First-principles data

Task: estimate the HSE06 hybrid DFT result for Cs2PtF6 in Fm-3m.
Answer: theoretical least direct gap 5.04 eV, theoretical band gap with spin-orbit coupling 4.73 eV and theoretical least direct gap with spin-orbit coupling 4.75 eV

Task: estimate the HSE06 hybrid DFT result for TbNi(SO4)(OH)3 in Pnma (remark: 4f levels left out).
Answer: theoretical least direct gap 5.68 eV

Task: estimate the r2SCAN+rVV10 result for Ca2MnSb2 in Cmc21.
Answer: theoretical least direct gap 1.04 eV and theoretical band gap with spin-orbit coupling 0.71 eV

Q: What does HSE06 hybrid DFT give for Rb2NpPu2S6 in C2/m?
A: The theoretical least direct gap is 1.96 eV.

Q: What does HSE06 hybrid DFT give for NaBa2LaS4 in P2/m?
A: The theoretical least direct gap is 2.46 eV and the theoretical band gap with spin-orbit coupling is 2.41 eV.

Q: What does HSE06 hybrid DFT give for ZrSnF6 in Fm-3m?
A: The theoretical least direct gap is 5.57 eV, the theoretical band gap with spin-orbit coupling is 5.50 eV and the theoretical least direct gap with spin-orbit coupling is 5.50 eV.

Q: What does HSE06 hybrid DFT give for Zn3Mo2O9 in P21/m?
A: The theoretical least direct gap is 4.57 eV and the theoretical band gap with spin-orbit coupling is 4.49 eV.

Task: estimate the HSE06 hybrid DFT result for Ca3(PO4)2 in Amm2.
Answer: theoretical least direct gap 6.44 eV and theoretical band gap with spin-orbit coupling 6.40 eV

Q: What does HSE06 hybrid DFT give for Cs3Tl3CdCl8 in R-3m?
A: The theoretical least direct gap is 4.60 eV, the theoretical band gap with spin-orbit coupling is 4.35 eV and the theoretical least direct gap with spin-orbit coupling is 4.35 eV.

Q: What does HSE06 hybrid DFT give for Ra2LuAmO6 in Fm-3m?
A: The theoretical least direct gap is 3.06 eV.

Task: estimate the HSE06 hybrid DFT result for Cs2BaMnBr6 in Fm-3m.
Answer: theoretical least direct gap 5.05 eV

Task: estimate the HSE06 hybrid DFT result for Li3Y2BiSe6 in C2/m.
Answer: theoretical least direct gap 3.21 eV, theoretical band gap with spin-orbit coupling 2.37 eV and theoretical least direct gap with spin-orbit coupling 2.51 eV

Task: estimate the r2SCAN+rVV10 result for Hg2SeIBr in C2/m.
Answer: theoretical least direct gap 1.55 eV and theoretical band gap with spin-orbit coupling 1.30 eV

Q: What does HSE06 hybrid DFT give for Na2PtS2 in Cmc21?
A: The theoretical least direct gap is 2.80 eV, the theoretical band gap with spin-orbit coupling is 2.26 eV and the theoretical least direct gap with spin-orbit coupling is 2.71 eV.

Task: estimate the HSE06 hybrid DFT result for TlBa2CuHgO5 in I4mm.
Answer: theoretical least direct gap 0.80 eV

Task: estimate the HSE06 hybrid DFT result for UTe2Br2 in P-1.
Answer: theoretical least direct gap 1.53 eV

Q: What does HSE06 hybrid DFT give for Tl2GeBrCl3 in I4mm?
A: The theoretical least direct gap is 1.94 eV, the theoretical band gap with spin-orbit coupling is 1.87 eV and the theoretical least direct gap with spin-orbit coupling is 1.87 eV.

Task: estimate the HSE06 hybrid DFT result for Rb3LaAs2O6 in P-3m1.
Answer: theoretical least direct gap 5.00 eV and theoretical band gap with spin-orbit coupling 4.81 eV

Task: estimate the HSE06 hybrid DFT result for Au7P10I in P-31m.
Answer: theoretical least direct gap 1.11 eV, theoretical band gap with spin-orbit coupling 0.82 eV and theoretical least direct gap with spin-orbit coupling 0.95 eV

Q: What does r2SCAN+U give for Sr2NpPuO6 in P21/c?
A: The theoretical least direct gap is 1.23 eV and the theoretical band gap with spin-orbit coupling is 1.21 eV.

Task: estimate the HSE06 hybrid DFT result for CsSbS2 in P21/c.
Answer: theoretical least direct gap 2.79 eV, theoretical band gap with spin-orbit coupling 2.60 eV and theoretical least direct gap with spin-orbit coupling 2.76 eV

Q: What does HSE06 hybrid DFT give for RaCo2(AsO4)2 in R-3?
A: The theoretical least direct gap is 4.08 eV and the theoretical band gap with spin-orbit coupling is 3.67 eV.

Task: estimate the HSE06 hybrid DFT result for GaTeSe2 in P1.
Answer: theoretical least direct gap 1.33 eV, theoretical band gap with spin-orbit coupling 1.17 eV and theoretical least direct gap with spin-orbit coupling 1.33 eV

Task: estimate the HSE06 hybrid DFT result for CaSbO3 in R3.
Answer: theoretical least direct gap 3.55 eV, theoretical band gap with spin-orbit coupling 3.42 eV and theoretical least direct gap with spin-orbit coupling 3.51 eV